Simulation summary

Within r²SCAN+rVV10, Sc₂GeTe (R3̄m) is found to have a net magnetization of 0.00 Bohr magnetons per atom.
Ti₃GeO₈ (C222) was studied in r²SCAN+U+rVV10, where its net magnetization equals 0.00 Bohr magnetons per atom.